Simulation summary

Q: What does r2SCAN+rVV10 give for orthorhombic SrPdO$_{3}$ (Pnma)?
A: The elastic shear modulus is 46 GPa and the Young's modulus is 118 GPa.

Task: estimate the rev-vdW-DF2 result for tetragonal BiCuSnO$_{2}$S (P4/nmm).
Answer: enthalpy of formation -0.98 eV/atom

Task: estimate the r²SCAN result for monoclinic sodium orthotantalate (C2/m).
Answer: bulk modulus B 76 GPa

Task: estimate the LDA against the same mixture relaxed again result for CsTa₃Si₆N₁₂ (P6̄2m) (compare: mixture).
Answer: E(compound) − E(competing-phase mixture) in DFT-LDA 9 meV/atom